Simulation summary

[DFT-HSE06] RaP2F12 (space group P1): computed layer band gap = 9.95 eV
[r2SCAN+rVV10] RhPdSe4 (space group P2/m): computed layer band gap = 0.00 eV
[r2SCAN+rVV10] SnMgN (space group C2/m): computed layer band gap = 0.00 eV
[r2SCAN+rVV10] ZnSrBa (space group P4/nmm): computed layer band gap = 0.00 eV
[r2SCAN+rVV10] ordered CdBr1.5Cl0.5 (space group Pm): computed layer band gap = 4.01 eV
[DFT-HSE06] HoSI (space group Pmmn) (remark: 4f levels left out): computed layer band gap = 3.68 eV
[DFT-HSE06] P2O5 (space group Pnma): computed layer band gap = 7.51 eV
[r2SCAN+rVV10] SnNi5S2 (space group I4/mmm): computed layer band gap = 0.00 eV